Computed values

## a 6-atom Zn cluster on α-cristobalite SiO2(101) with 4.9 single silanols per nm², unreacted with the surface
r2SCAN+rVV10 results
remark: this method missed its lab check; the flat form isn't level
energy of the heaped or upright form relative to the flat-lying form: -0.27 eV

## amorphous InGaZnO_x (In/Ga/Zn molar ratio 2/3/1), In atom (neighbours O at 2.10, 2.13, 2.16, 2.21, 2.23 and 2.36 Å; nearest metal Ga at 3.03 Å; 4.51 Å from the defect) at an O vacancy with one H 3.0 Å away (charge 0; as H on metal; the missing O was bonded to 2 Ga and 1 Zn; the metals nearest to the vacant site are Zn at 2.1 Å, In at 2.1 Å, In at 2.5 Å, Ga at 3.2 Å and Ga at 3.6 Å)
HSE06 on r2SCAN geometries results
remark: not checked against measurements; a learned potential made the glass; this method's Ga and In couplings were 30 to 70% too small in two measured radicals; the isotropic part lacks core polarization; this form is never the stable one in HSE06
¹¹⁵In isotropic hyperfine coupling constant: 81.8 MHz
smallest-magnitude eigenvalue of the In-115 hyperfine matrix: 80.2 MHz
¹¹⁵In A-tensor principal value (middle by absolute value): 80.8 MHz
¹¹⁵In HFCC (largest-magnitude principal component): 84.3 MHz

## monoclinic HfO₂, nitrogen-tin pair (NO–SnHf), charge 0, spin 1/2, on the O site with 3 Hf at a mean 2.08 Å, about C1 symmetry, nucleus: O with 3 Hf at 2.03 to 2.14 Å, 2.87 Å from the atom with the most spin
hybrid DFT (HSE06) results
remark: this charge is never the stable one
p-orbital spin population in the atom's PAW sphere: 0.021 electrons

## β-Si₃N₄, phosphorus-phosphorus pair (PSi–PSi), overall spin moment 1 μB when the defect charge is +1, 0 μB when it is 0, metastable arrangement when it is 0
HISS + one-dimensional multiphonon theory with HSE06 coupling results
remark: one charge is never the lowest (negative U); other routes probably dominate; depends on where the coupling is taken; such values missed their lab check badly, and real capture can be far faster
direct non-radiative multiphonon capture cross-section for electrons at 300 K, defect initially in charge state +1: 4.3e-17 cm²

## gaseous PH2(vinyl), name: vinylphosphine
binary-encounter-Bethe (BEB) theory on G0W0 levels//ωB97X-D3(BJ) results
remark: not checked against measurements
electron-impact ionization rate constant (Maxwellian EEDF, Te = 2 eV): 3e-16 m³/s
electron-impact ionization rate constant (Maxwellian EEDF, Te = 3 eV): 2.4e-15 m³/s
electron-impact ionization rate constant (Maxwellian EEDF, Te = 5 eV): 1.5e-14 m³/s
electron-impact ionization rate constant (Maxwellian EEDF, Te = 10 eV): 7.4e-14 m³/s

## vitreous La₂Si₂O₇, reaction Si-O + NH3 → Si-NH2 + H-O of one molecule with one Si-O bond, one reaction site chosen for a low transition state: 1.63 Å bond, attacked Si 4-fold coordinated by O, leaving O linked to 1 Si and 2 La, making angles of 100° and 130° with the bond
rev-vdW-DF2 on r2SCAN+rVV10 geometries results
remark: barely checked against measurements; a learned potential made the glass; other bonds change too; probably about 0.2 eV too low, to judge by coupled cluster on molecules; the search is unsure in glasses with a metal; the highest of 3 saddles; includes a lasting rearrangement of the glass
relative TS energy ΔETS (w.r.t. the gas-phase reactant and guest-free glass): 0.50 eV

## lone B ad-atom on Rh(111)
r2SCAN+rVV10 results
remark: not checked against measurements; the slab's magnetism may be an artefact
Eb of the adatom relative to the free atom (negative = bound): -6.593 eV

## silicon dangling bond back-bonded to three oxygen atoms near the interface of SiO₂ with Si(001), 3.1 Å into the amorphous SiO2 from interface 1, total charge 0, reaction: Si• + HF → Si-F + H
DFT (r2SCAN) results
remark: one path at one site in one model; the products have a lower arrangement; only H's modes are counted, with one too many at the saddle; not checked against measurements
zero-point vibrational energy (ZPVE) correction to the forward barrier height, with H: -0.167 eV
zero-point vibrational energy (ZPVE) correction to the forward barrier height, deuterium case: -0.118 eV
ΔZPE‡_rev (H): 0.107 eV
change in reverse barrier height due to zero-point energy, D case: 0.076 eV
zero-point energy contribution to ΔE of reaction, with hydrogen: -0.274 eV
ΔZPE of reaction for D: -0.194 eV

## aqueous-phase scission of the tantalum–oxygen bond in TaO(OH)₂-OTaO(OH)₂ (a molecular model for Ta₂O₅) by H₃PO₄, no extra explicit H2O, [etchant] = 1 M, pathway where the new group coordinates to the metal first
ωB97M-V/SMD//B3LYP-D4 results
remark: this method missed its lab check; the change with temperature is unreliable; the metal has fewer neighbors than in many solids, so may react far more easily than its film; the metal may hold too few waters; ωB97M-V's barriers on metals are below measured ones; forms with a further bridge, which can be much lower, were left out
free energy of activation ΔG_act (80 °C, max. rise from reactants or any prior minimum): 66.3 kJ mol⁻¹
log10 of the Eyring rate constant per bond (s⁻¹) at 80 °C and 1 M etchant: 3.1
free energy of activation ΔG_act (160 °C, max. rise from reactants or any prior minimum): 68.8 kJ mol⁻¹
log10 of the Eyring rate constant per bond (s⁻¹) at 160 °C and 1 M etchant: 4.7

## homogeneous gas-phase protolytic reaction between TaCl₅ and PH₃ producing Ta(PH₂)Cl₄ and HCl
transition-state theory with Eckart tunneling on ωB97M-V//ωB97X-D3(BJ) results
remark: this method missed its lab check on rates
common logarithm of the high-pressure limiting rate coefficient in cm³ molecule⁻¹ s⁻¹ at 100 °C: -27.0
common logarithm of the high-pressure limiting rate coefficient in cm³ molecule⁻¹ s⁻¹ at 200 °C: -24.1
common logarithm of the high-pressure limiting rate coefficient in cm³ molecule⁻¹ s⁻¹ at 300 °C: -22.1
common logarithm of the high-pressure limiting rate coefficient in cm³ molecule⁻¹ s⁻¹ at 400 °C: -20.7

## clean β-Mo₂N(001), ordered monolayer of the amine C8H19N (R-NH2 → RNH2*, R = octyl), grafting density 3.69 molecules/nm², 2 per simulation cell
BEEF-vdW on rev-vdW-DF2 geometries results
remark: not checked against measurements; r2SCAN+rVV10's magnetism here may be an artefact
surface work function prior to functionalisation: 4.06 eV

## amorphous ZrO2 on amorphous Al2O3, Zr atom (bonded to 6 O at 2.03 to 2.31 Å; 2.5 Å from the defect's centre; 4.1 Å into the amorphous ZrO2 from the interface) at an O vacancy (charge +1; spin moment 1 μB; 5.6 Å into the amorphous ZrO2 from the interface) in a stack
HSE06 ΔSCF results
remark: atoms' shifts narrowly missed their lab check; one small model of the interface; the mean of any spin-split line; includes a wider rearrangement of the stack
Zr 3d core-electron binding energy shift (ΔCEBE), zeroed at the interior average of the amorphous ZrO₂ film without the defect: -1.08 eV

## individual gallium adatom on the surface of monolayer 1T-ZrS₂
transition-state theory on r2SCAN+rVV10 results
remark: this method missed its lab check on barriers; may depend on the cell and k-mesh
jump rate per path along the easiest diffusion direction at 25 °C: 6.7e+09 s⁻¹
jump rate per path along the easiest diffusion direction at 100 °C: 2.1e+10 s⁻¹
jump rate per path along the easiest diffusion direction at 250 °C: 7.3e+10 s⁻¹

## H_i defect in amorphous In-W oxide, cation ratio In:W = 5:1, structure 4, 165 atoms per cell
DFT (r2SCAN) results
remark: a learned potential made the glass; the activation energy is too high, to judge by measurements on In-Ga-Zn oxides
long-range Em from the lowest-energy site in the +1 charge state: 1.29 eV

## A-La₂O₃, germanium-nitrogen pair (GeLa–NO), charge state 0, at the O site coordinated by 4 La at 2.37–2.45 Å
DFT (r2SCAN) results
remark: such values missed their lab check
initial-state O 1s BE shift vs. pristine bulk (one atom, 2.2 Å from defect center): 0.61 eV
mean initial-state O 1s binding energy shift of 2 atoms at 2.4 Å from the defect centre, relative to the pristine crystal: 0.71 eV
mean initial-state O 1s binding energy shift of 2 atoms at 3.3 Å from the defect centre, relative to the pristine crystal: -0.35 eV
mean initial-state O 1s binding energy shift of 2 atoms at 3.6 Å from the defect centre, relative to the pristine crystal: 0.05 eV
initial-state O 1s BE shift vs. pristine bulk (one atom, 4.1 Å from defect center): 0.01 eV
initial-state O 1s BE shift vs. pristine bulk (one atom, 4.3 Å from defect center): -0.35 eV

## bare InP(110), C atom (bonded to H, N and C; one of 2 alike) of intact adsorbed pyridine, coverage 0.68 per nm²
r2SCAN on r2SCAN+rVV10 geometries results
remark: less sure, as electrons probably drifted into a level that the hole pulls down
Q_Bader of C (final state, incl. core-hole charge): -0.71 e
number of electrons gained by the adsorbate on core-hole formation from Bader analysis, which overestimates the charge transfer: 0.33

## indium gallium oxide (amorphous, 1 In per 1 Ga), O atom (neighbours Ga at 1.86 Å (which has 4 O), Ga at 1.95 Å (4 O), In at 2.06 Å (6 O); 2.61 Å from the defect) at an O vacancy holding two H (charge 0; as two H on metals; the missing O was bonded to 2 In and 1 Ga; nearest metals Ga at 1.7 Å, In at 2.2 Å, In at 2.2 Å, In at 3.6 Å and Ga at 3.7 Å)
r2SCAN ΔSCF results
remark: not checked against measurements; a learned potential made the glass
O 1s core-level binding energy shift relative to the O average in the defect-free film: -0.28 eV

## cubic Y₂O₃, germanium-vacancy pair (GeY–VO), charge 0, spin 1/2, on the Y site with 6 O at a mean 2.28 Å, about C1 symmetry, nucleus: O with 1 Ge at 1.92 Å and 3 Y at 2.32 to 2.43 Å, 1.92 Å from the atom with the most spin
r2SCAN on HSE06 geometries results
remark: this charge is never the stable one
¹⁷O quadrupole coupling constant: -3.01 MHz
site spin magnetisation (Voronoi-cell integration): 0.044 electrons

## anatase TiO2 (I41/amd), Bi on Ti's site, net spin 0 μB at charge +1 and 1 μB at charge 0
r2SCAN + one-dimensional multiphonon theory with HSE06 coupling results
remark: one charge is never the lowest (negative U); the carrier changes its orbital on the way; other routes probably dominate; such values missed their lab check badly, and real capture can be far faster
direct non-radiative multiphonon capture cross-section for electrons at 300 K, defect initially in charge state +1: 2.3e-20 cm²

## GaSb (F4̄3m), B_Ga at the Ga core of the 30° Shockley partial dislocation, Burgers vector 1/6⟨112⟩, line along ⟨110⟩, glide plane (111), core structure: glide set, with its core atoms paired along the line, one defect per 17.3 Å of line
DFT (r2SCAN) results
remark: this method missed its lab check in Si
Eb to the dislocation (Eb > 0 attractive), EF − E_VBM = 0.09 eV: 0.34 eV
Eb to the dislocation (Eb > 0 attractive), EF − E_VBM = 0.36 eV: 0.34 eV

## α-Al₂O₃, tantalum atom occupying an aluminum lattice site (TaAl), charge -1, spin 3/2, about C3 symmetry, nucleus: O with 3 Al at 1.79 to 1.92 Å and 1 Ta at 2.11 Å, 2.11 Å from the atom with the most spin, mean of 3 alike
r2SCAN on HSE06 geometries results
¹⁷O quadrupole coupling constant: 2.11 MHz
site spin magnetisation (Voronoi-cell integration): 0.137 electrons

## amorphous InGaZnO_x (In/Ga/Zn molar ratio 3/2/1), Ga atom (neighbours O at 1.85, 1.88 and 1.89 Å; H at 1.64 Å; nearest metal Zn at 3.03 Å; 1.64 Å from the defect) at an O vacancy holding one H (charge +1; as H on metal; the missing O was bonded to 1 Ga and 3 Zn; nearest metals Ga at 1.8 Å, Zn at 2.1 Å, Zn at 2.4 Å, Zn at 2.5 Å and In at 3.2 Å)
HSE06 ΔSCF on r2SCAN geometries results
remark: not checked against measurements; a learned potential made the glass; without the cell's charged background, about 0.2 eV higher per unit of positive charge
Ga 2p core-level binding energy shift relative to the Ga average in the defect-free film: 0.12 eV

## C interstitial defect in the vicinity of the nitrided SiO₂/4H-SiC{0001} polar-face interface, 1.2 Å into the amorphous SiO2 from interface 1, the Si face, (0001), of 4H-SiC against nitrided SiO2, bonded to 1 C + 1 H at charge +2, bonded to 1 C + 1 H + 2 Si at charge -2
hybrid DFT (HSE06) results
remark: one site in one model; the defect moves or rebonds away from this site; this method missed its lab check; includes rebonding
mass-weighted structural difference between the equilibrium geometries in charge states 0 and -2: 11.6 amu^½ Å

## 4H-SiC, fluorine-fluorine pair (F_C–Fᵢ), C(k) site, total magnetization 0 μ_B (q = +2) and 1 μ_B (q = +1)
hybrid DFT (HSE06) results
remark: such energies were too low in their lab check
vertical luminescence energy for conduction-band electron capture, initial defect charge +2: 0.68 eV
vertical photoionization energy for electron emission from charge state +1: 1.02 eV
vertical emission energy for recombination of a valence band hole with the defect in charge state +1: 2.12 eV
vertical optical ionization energy, hole to the valence band, initial charge state +2: 2.46 eV